First-principles data

r²SCAN with semicore states run on a-InGaZnO4 (low density, 5.53 g/cc), O atom (bonded to 2 In, 1 Ga and 1 Zn at 1.87 to 2.16 Å), non-defective cell, melt-quench realization 1 (remark: such values missed their lab check; a learned potential made the glass) finished: quadrupole coupling C_Q of ¹⁷O = -2.32 MHz